AlGe2Si2As [P3m1] by r2SCAN with spin-orbit coupling -> r²SCAN valence-band split-off gap Δ_so 0.132 eV, r2SCAN spin splitting at the valence band maximum 0.000 meV, r²SCAN linear spin-splitting constant α_VBM 0.00 eV Å, Rashba contribution to the spin texture at the valence band edge (r2SCAN) 0.00 %, CB-edge spin splitting Δ_c from r2SCAN 2 meV
CdInSbTe [R3m] by r2SCAN with spin-orbit coupling -> r²SCAN valence-band split-off gap Δ_so 0.698 eV, r2SCAN spin splitting at the valence band maximum 0.000 meV, r²SCAN linear spin-splitting constant α_VBM 0.03 eV Å, Rashba contribution to the spin texture at the valence band edge (r2SCAN) 0.00 %, CB-edge spin splitting Δ_c from r2SCAN 10 meV